At the r²SCAN, harmonic level, Nb2La4N7 (P4/mmm) shows a lowest optical phonon at Γ (negative if imaginary) by r2SCAN of 24 cm⁻¹, a highest phonon at Γ without the LO shift by r2SCAN of 752 cm⁻¹, a lowest phonon among the waves that double the cell (negative if imaginary) by r2SCAN of -78 cm⁻¹, a most imaginary phonon (negative, or 0 if there is none) by r2SCAN of -78 cm⁻¹ and a top of the phonon spectrum by r2SCAN of 886 cm⁻¹.
According to r²SCAN+rVV10, ScAgCs2I6 (Fm-3m) has a density of 4.86 g/cm³, an energy above competing phases of 21 meV/atom and a cohesive energy of 3.13 eV/atom.
At the DFT-HSE06 level, VO2 (Pca21) shows a band gap by HSE06 of 2.06 eV. In the lab, VO2 (monoclinic, P21/c) shows a band gap of 0.7 eV (low-temperature semiconducting phase).
At the DFT-HSE06 level, La2SeI4 (C2/m) shows a theoretical band gap of 1.86 eV.
At the r²SCAN with independent particles and HSE06's gap, at 589 nm level, TiAlKO4 (P-3) (gap: HSE06, wavelength: 589, thickness: 500) shows a refractive index at 589 nm, if that lies below the direct gap of 1.71 and a birefringence at 589 nm, if that lies below the direct gap of 0.012.
At the r²SCAN+U level, CoPO4 (Cmcm) shows a net moment of 0.00 μB per atom.
At the DFT-HSE06 level, K3BAs2 (Immm) shows a theoretical band gap of 1.88 eV.
At the DFT-r2SCAN level, ZnPdEu (Pnma) shows a theoretical band gap of 0.00 eV.